DFT results

(101) surface of α-cristobalite SiO2 with a single-silanol density of 4.9 nm⁻², etch step (*CH2)(*O)2SiF + H(g) → (*CH2)(*O)SiF• + *OH (H• breaking the Si-O back bond, from the O side; CH2 in place of one of the site's O neighbours), 1.63 nm² cell / r2SCAN+rVV10 / dipole moment change Δμz per cell (z pointing out of the surface, after minus before the step, any volatile product removed): -0.10 e Å
hydrogen-passivated Si0.5Ge0.5(100)-2×1 surface with a single H bonded to every dimer atom, etch step (*Ge)GeH3 → *GeH + GeH2(g) (GeH2 leaving; once the site has reacted with 2 H2), 1.22 nm² cell / r2SCAN+rVV10 (remark: may include the relief of strain in an etched pit; one random arrangement of the alloy) / dipole moment change Δμz per cell (z pointing out of the surface, after minus before the step, any volatile product removed): 0.02 e Å
bare Ge(111), with adatoms and rest atoms (2×2), etch step XeF2(g) → 2 F (each on 1 Ge) + Xe (near the surface, with no covalent bond to it) (XeF2 breaking its Xe-F bond), 1.66 nm² cell / r2SCAN+rVV10 / Δμz per cell (surface with adsorbed products − initial surface, z pointing out of the surface): -0.40 e Å
non-crystalline InGaZnO4 bearing 6.9 surface OH groups per nm², reaction OH* + HCOOH → O2CH* + H2O (surface group's replacement), 1.16 nm² cell / r2SCAN+rVV10 (remark: one patch of a glass that a learned potential made) / reaction-induced change in the cell's outward surface dipole, with any gaseous byproduct removed, relative to the surface before the step: 0.08 e Å
H/Si(100)-(2×1) with one H at each end of every dimer, reaction Si-H* + Al(OiPr)3 → Si-Al(OiPr)2* + iPrOH (ligand exchange on a hydrogen-ended surface), 1.18 nm² cell / r2SCAN+rVV10 (remark: crowded by its periodic images) / outward dipole change Δμ per cell (TS − initial surface): 0.30 e Å / Hirshfeld (stockholder) charge of the reacting Si atom in the transition structure: -0.01 e / Hirshfeld (stockholder) charge of the reacting H atom in the transition structure: 0.03 e / Hirshfeld (stockholder) charge of the reacting Al atom in the transition structure: 0.49 e / Hirshfeld (stockholder) charge of the reacting O atom in the transition structure: -0.19 e
NH2/NH-terminated β-Si3N4(0001) (6.0 NH2/nm², 6.0 NH/nm²), etch step (*N)2(*NH)Hf(NH2) + HCl(g) → (*N)2(*NH)HfCl + NH3(g) (HCl replacing NH2; Hf in place of the reacting Si atom; the site also has a dative bond to *NH), 1.50 nm² cell / r2SCAN+rVV10 / dipole moment change Δμz per cell (z pointing out of the surface, after minus before the step, any volatile product removed): -0.38 e Å
H-covered Si(001)-2×1, strained by −3.0% in its plane, neutral In atom on Si's site, 2.22 nm² cell / r2SCAN+rVV10 / change in the cell's outward dipole (with In in the sixth atomic layer, from the slab with In in the ninth atomic layer): 0.02 e Å / change in the cell's outward dipole (with In in the top atomic layer, without that site's H, from the slab with In in the ninth atomic layer): 0.14 e Å
otherwise pristine GaP(110) surface, reaction Al(CH3)2* → AlCH3* + CH3* (decomposition of an adsorbed fragment; the group's CH3 moves to a surface Ga atom that is bonded to its site, and its Al atom bonds to a surface P atom that is two bonds from its site) at two bonded surface atoms (Ga-CH3 and P-Al(CH3)2), 1.25 nm² cell / r2SCAN+rVV10 (remark: the surface rearranged as it relaxed) / outward dipole change Δμ per cell (TS − initial surface): 0.05 e Å / change in the outward cell dipole on forming the adsorbed products, relative to the surface before the step: -0.14 e Å